Simulation summary

orthorhombic Nb2Ti2SeS [Imma, No. 74] by r²SCAN+D3(BJ) → electronic density of states near the Fermi level (within about 0.4 eV) 0.590 states/eV per atom, highest zone-center phonon frequency of the computed cell 334.4 cm^-1, enthalpy of mixing ΔH_mix from the P4/nmm end members TiNbSe and TiNbS 6.948 meV/atom
NiCu3Ag [Cm] by SCAN → electronic density of states near the Fermi level (within about 0.4 eV) 0.492 states/eV per atom
tetragonal Co4WMoTi6 [I4/mmm, No. 139] by DFT-r2SCAN → electronic density of states near the Fermi level (within about 0.4 eV) 0.879 states/eV per atom, highest zone-center phonon frequency of the computed cell 325.2 cm^-1, enthalpy of mixing ΔH_mix from the P4/mmm end members Ti3WCo2 and Ti3MoCo2 1.824 meV/atom
orthorhombic GaNi2Nb [Immm, No. 71] by DFT-HSE06 → electronic density of states near the Fermi level (within about 0.4 eV) 0.397 states/eV per atom